Simulation summary

* monoclinic Sr$_{2}$ScSbO$_{6}$: DFT-r2SCAN u$_{rms}$(Sr) along a at 298 K 0.081 angstrom, rms displacement of Sr along the b axis at 298 K 0.087 angstrom, root mean square atomic displacement (Sr, ∥ c, 298 K) 0.082 angstrom, u$_{rms}$(Sc) along a at 298 K 0.060 angstrom, rms displacement of Sc along the b axis at 298 K 0.059 angstrom, root mean square atomic displacement (Sc, ∥ c, 298 K) 0.060 angstrom
* SrAlSiH (P3m1): DFT-r2SCAN root mean square atomic displacement (Sr, ∥ c, 298 K) 0.101 angstrom, root-mean-square displacement of strontium perpendicular to the c axis at 298 K 0.092 angstrom, root mean square atomic displacement (Al, ∥ c, 298 K) 0.093 angstrom, root-mean-square displacement of aluminum perpendicular to the c axis at 298 K 0.083 angstrom, root mean square atomic displacement (Si, ∥ c, 298 K) 0.110 angstrom, root-mean-square displacement of silicon perpendicular to the c axis at 298 K 0.079 angstrom